Crystal	Symmetry	Theory	Remark	Conduction-band effective mass [m₀]
Ba2HfPtO6	Fm-3m	PBEsol	doubtful	0.46
Ag<sub>2</sub>GaBSSe<sub>3</sub>	P1	LDA	-	0.14